First-principles data

| formula | symmetry | method | remark | result |
|---|---|---|---|---|
| ScSeCl | Pmmn | LDA | - | modulus of rigidity (Hill average) 18.17 GPa; aggregate Young's modulus Y (VRH) 46.42 GPa; Poisson's ratio νH in the Hill approximation 0.277 |
| Mg3Hg2ZnTe6 | P3m1 | PET-MAD-S 1.6 (machine-learned potential) | - | modulus of rigidity (Hill average) 13.50 GPa; aggregate Young's modulus Y (VRH) 36.21 GPa; elastic modulus C11 59.50 GPa; elastic modulus C12 28.47 GPa; elastic modulus C13 24.49 GPa; elastic modulus C33 67.23 GPa |
| Li2BaTe2 | I4/mmm | MACE-MPA-0 (machine-learned potential) | - | modulus of rigidity (Hill average) 15.53 GPa; aggregate Young's modulus Y (VRH) 38.86 GPa; elastic modulus C11 62.86 GPa; elastic modulus C12 7.94 GPa; elastic modulus C13 11.94 GPa; elastic modulus C33 46.11 GPa |
| Li2Al2SeS3 | C2 | PBEsol | - | modulus of rigidity (Hill average) 20.18 GPa; aggregate Young's modulus Y (VRH) 52.73 GPa; Poisson's ratio νH in the Hill approximation 0.306; polycrystalline longitudinal sound velocity 5.398 km/s; polycrystalline shear wave velocity 2.853 km/s |
| In5N2P2Sb | R3m | PET-OMat-S (machine-learned potential) | - | modulus of rigidity (Hill average) 23.20 GPa; aggregate Young's modulus Y (VRH) 61.68 GPa; elastic modulus C11 91.35 GPa; elastic modulus C12 43.64 GPa; elastic modulus C13 39.25 GPa; elastic modulus C33 117.9 GPa |
| Ba2RuRhSn2 | P-4m2 | PET-MAD-S 1.6 (machine-learned potential) | - | modulus of rigidity (Hill average) 21.61 GPa; aggregate Young's modulus Y (VRH) 54.50 GPa; elastic modulus C11 86.00 GPa; elastic modulus C12 34.63 GPa; elastic modulus C13 22.61 GPa; elastic modulus C33 40.25 GPa |
| Mg4TeS3 | P-43m | vdW-DF3-opt2 | - | modulus of rigidity (Hill average) 16.98 GPa; aggregate Young's modulus Y (VRH) 45.77 GPa; ω_max(Γ) of the simulation cell 336.0 1/cm; energy relative to the composition-weighted average of MgTe and MgS in their F-43m forms 43.89 meV atom⁻¹; Poisson's ratio νH in the Hill approximation 0.348; polycrystalline longitudinal sound velocity 5.245 km/s |
| Tl4IrO4 | C2/m | MACE-MPA-0 (machine-learned potential) | doubtful: it relaxed to a cell whose proportions differ from the given one's by over 8% | modulus of rigidity (Hill average) 6.12 GPa; aggregate Young's modulus Y (VRH) 16.31 GPa; Poisson's ratio νH in the Hill approximation 0.332; polycrystalline longitudinal sound velocity 1.688 km/s; polycrystalline shear wave velocity 0.847 km/s; elastic Debye temperature θD 99.14 K |
| TiPdNiAl | F-43m | MACE-MPA-0 (machine-learned potential) | - | modulus of rigidity (Hill average) 27.61 GPa; aggregate Young's modulus Y (VRH) 77.86 GPa; elastic modulus C11 149.6 GPa; elastic modulus C12 141.4 GPa; elastic modulus C44 73.63 GPa; Poisson's ratio νH in the Hill approximation 0.410 |
| Ba2SrY | Pmmm | PET-MAD-S 1.6 (machine-learned potential) | - | modulus of rigidity (Hill average) 6.46 GPa; aggregate Young's modulus Y (VRH) 16.79 GPa; Poisson's ratio νH in the Hill approximation 0.300; polycrystalline longitudinal sound velocity 2.436 km/s; polycrystalline shear wave velocity 1.302 km/s; elastic Debye temperature θD 118.2 K |
| CaTaO3 | P4/mbm | MACE-MPA-0 (machine-learned potential) | - | modulus of rigidity (Hill average) 60.32 GPa; aggregate Young's modulus Y (VRH) 163.4 GPa; elastic modulus C11 235.4 GPa; elastic modulus C12 178.5 GPa; elastic modulus C13 117.2 GPa; elastic modulus C33 409.6 GPa |
| Mg3ZnSi2O8 | P-3m1 | PET-OMat-S+D3(BJ) (machine-learned potential) | - | modulus of rigidity (Hill average) 53.35 GPa; aggregate Young's modulus Y (VRH) 140.3 GPa; elastic modulus C11 167.1 GPa; elastic modulus C12 106.7 GPa; elastic modulus C13 67.44 GPa; elastic modulus C33 345.7 GPa |
| InAl2NAs2 | P3m1 | PBEsol | - | modulus of rigidity (Hill average) 37.28 GPa; aggregate Young's modulus Y (VRH) 97.22 GPa; elastic modulus C11 138.8 GPa; elastic modulus C12 56.49 GPa; elastic modulus C13 47.36 GPa; elastic modulus C33 164.6 GPa |
| Cd3Hg2S4Te | Imm2 | Stillinger-Weber (force field) | - | modulus of rigidity (Hill average) 28.27 GPa; aggregate Young's modulus Y (VRH) 73.08 GPa; Poisson's ratio νH in the Hill approximation 0.292; polycrystalline longitudinal sound velocity 3.934 km/s; polycrystalline shear wave velocity 2.131 km/s; elastic Debye temperature θD 237.4 K |
| Cd2HgSTe2 | P3m1 | PBEsol | - | modulus of rigidity (Hill average) 14.08 GPa; aggregate Young's modulus Y (VRH) 38.28 GPa; elastic modulus C11 67.89 GPa; elastic modulus C12 36.00 GPa; elastic modulus C13 31.76 GPa; elastic modulus C33 75.15 GPa |
| Sr2Sc2O5 | P4/mmm | PBEsol | - | modulus of rigidity (Hill average) 30.31 GPa; aggregate Young's modulus Y (VRH) 83.95 GPa; elastic modulus C11 175.9 GPa; elastic modulus C12 172.2 GPa; elastic modulus C13 66.87 GPa |